We ran r2SCAN on r2SCAN+rVV10 geometries on the reaction Si-H + CH3OH → Si-OCH3 + H2 of one molecule with one Si-H bond in a-SiC:H with 42 at.% H (modeled as Si₄₀C₄₄H₆₀) (one representative 1.49 Å bond, attacked Si coordinated by 1 H and 3 C, leaving H by 1 Si) (remark: the same calculation in r2SCAN+rVV10 missed its lab check on reaction energies; the glass is a bond-switching model) and found that its overall reaction energy from the separated molecule and glass to the reacted glass and gaseous by-product (negative if exothermic) is -0.15 eV.
We ran rev-vdW-DF2 on the dissociation of adsorbed CH₃C(CH)NH₂ into adsorbed CH₃C(C)NH₂ and H on Pt(111) (remark: not checked against measurements) and found that its energy change of the surface reaction, each species adsorbed on its own is -0.36 eV.
When the decomposition of *SiH₃SiH to *SiH₃ and *SiH over ScSi(010) terminated by both Sc and Si (lattice constants c < a < b) is calculated with rev-vdW-DF2 (remark: not checked against measurements), the energy change of the surface reaction, each species adsorbed on its own is -0.36 eV.
When the reaction Al(Me-amd)I* → AlI* + Me-amd* on Al-terminated NiAl(100) (Me-amd: N,N'-dimethylacetamidinate) is calculated with rev-vdW-DF2 (remark: this method puts whole depositions too far uphill), the energy change of the surface reaction, each species adsorbed on its own is -0.11 eV.
We ran r2SCAN+rVV10//rev-vdW-DF2 on the reaction N2O* → N2* + O* on Ir(111) precovered with 1.9 hfac per nm² (1.61 nm² cell, hfac: hexafluoroacetylacetonate) (remark: not checked against measurements) and found that its energy change of the surface reaction, each species adsorbed on its own is -2.22 eV.
We ran r2SCAN on r2SCAN+rVV10 geometries on the reaction Si-O + HCl → Si-Cl + H-O of one molecule with one Si-O bond in amorphous HfSiO4 (at one 1.6 Å bond picked for a low product, with the attacked Si bonded to 4 O, and the leaving O to 2 Si at an angle of 130° to the bond) (remark: the same calculation in r2SCAN+rVV10 missed its lab check on reaction energies; a learned potential made the glass; the search is unsure in glasses with a metal; the molecule splits at another bond first; the attacked bond doesn't fully break) and found that its reaction energy relative to the gas-phase molecule and the pristine glass (negative = exothermic) is -0.30 eV.
We ran PBE0-D3(BJ) on r2SCAN+rVV10 geometries on the reaction B-N + HCl → B-Cl + H-N of one molecule with one B-N bond in amorphous sp²-BN (attack at the B of one BN3 unit, 1.44 Å bond taken as typical, leaving N shared by 3 B at 110° and 119° to this bond) (remark: the same calculation in r2SCAN+rVV10 missed its lab check on reaction energies; the glass is a bond-switching model) and found that its reaction energy relative to the gas-phase molecule and the pristine glass (negative = exothermic) is 1.02 eV.
When N₂H₄* + Cl* → NH₂NH* + HCl* over Mo(110) at an Cl precoverage of 5.3 per nm² (lateral cell area: 1.12 nm²) is calculated with r2SCAN+rVV10//rev-vdW-DF2 (remark: not checked against measurements; the layer rearranges into a higher form than its reference, and a lower one may exist; an adsorbed state may be short-lived), the energy change of the surface reaction, each species adsorbed on its own is 1.14 eV.
We ran r2SCAN+rVV10//rev-vdW-DF2 on cleavage of Si₃H₈* into SiH₃SiH₂SiH₂* + H* on a tetragonal MoSi₂(112) slab terminated by Si and pre-covered by 2.4 (CH₃)₃CN per nm² (lateral cell area: 1.65 nm²) (remark: not checked against measurements) and found that its energy change of the surface reaction, each species adsorbed on its own is -0.98 eV.
We ran r2SCAN+rVV10//rev-vdW-DF2 on the formation of Ni(NO)* and cyclo[CCHCHCHCH]* from Ni(cyclo[CCHCHCHCH])(NO)* on the Ni₂Al₃(101̄1) surface terminated by Al atoms (remark: this method puts whole depositions too far uphill; a ligand is bound by another atom than usual) and found that its energy change of the surface reaction, each species adsorbed on its own is -0.36 eV.
When the etch step F2(g) → F (on a further Si) + F (on its neighbour Si), with the surface's Si-Si and Ge-Si parted (the first reaction of F2 near the Ge-Si back bond of (*Si)2(*SiH)GeH) on Si₀.₅Ge₀.₅(100)-(2×1), with one H on each dimer atom (near the site: one Si atom starts bonded to Si at 2.36, Si at 2.36, Si at 2.39, Ge at 2.41 Å, 1.22 nm² cell) is calculated with RPBE//r2SCAN+rVV10 (remark: not checked against measurements; one random arrangement of the alloy), the energy of the product relative to the separated reactants is -4.55 eV.
We ran RPBE//rev-vdW-DF2 on HCOOH* → COOH* + H* on acac-precovered Rh(211) (1.7 acac/nm²) (1.78 nm² cell, acac: acetylacetonate) (remark: not checked against measurements) and found that its energy change of the surface reaction, each species adsorbed on its own is -0.88 eV.
We ran ωB97M-V//r2SCAN+rVV10 on the etch step (*P)2(*PH)InBr → the surface without it + InBr(g) (InBr leaving; once the site has reacted with 1 HBr) on bare InP(110) (1.47 nm² cell) (remark: not checked against measurements) and found that its ΔE_rxn (to separated products) is 3.12 eV.
We ran r2SCAN+rVV10//rev-vdW-DF2 on the splitting of surface-bound CH₂CH into surface-bound C₂H₂ and one hydrogen adatom on the silicon/titanium-terminated (131) face of C54 TiSi₂ (a-axis shortest, c-axis longest) (remark: not checked against measurements) and found that its energy change of the surface reaction, each species adsorbed on its own is 0.15 eV.
When the reaction AlH3(N(CH3)3)* → AlH2(N(CH3)3)* + H* on Al/Cu-terminated θ-CuAl2(101) is calculated with r2SCAN+rVV10//rev-vdW-DF2 (remark: this method puts whole depositions too far uphill; a bond is so stretched that an adsorbate may be little more than its pieces), the energy change of the surface reaction, each species adsorbed on its own is -0.42 eV.
We ran r2SCAN+rVV10 on the reaction Si-N + HCl → Si-Cl + H-N of one molecule with one Si-N bond in amorphous Si4O5N2 (at one 1.71 Å bond picked as typical, with the attacked Si bonded to 1 O and 3 N, and the leaving N to 3 Si at angles of 113° and 119° to the bond) (remark: this method missed its lab check on reaction energies; a learned potential made the glass; the attacked bond doesn't fully break) and found that its reaction energy relative to the gas-phase molecule and the pristine glass (negative = exothermic) is 1.14 eV.